Computed values

HSE12s run on Nb2CoSi2 in C2/m, (010) surface, 5.5 Å film (remark: doubtful: it includes the strain energy of another functional's geometry) finished: surface energy = 3.0 J/m2
r2SCAN run on Au4Ag2Sn3 in C2/m, no. 12 finished: volume = 20 Å³/atom
r2SCAN run on CaCu4In8 in C2/m, neutral In vacancy (site 1 of 4), 26-atom cell, from the pure elements finished: formation energy = 0.2 eV
SCAN+rVV10 run on Zr3GeO8 in I-42m, no. 121, erbium on the zirconium site (Er(Zr)) (4-fold site), 1/12 substitution finished: calculated widest gap near the Fermi level = 2.334 eV, calculated gap between filled and empty levels = 0.160 eV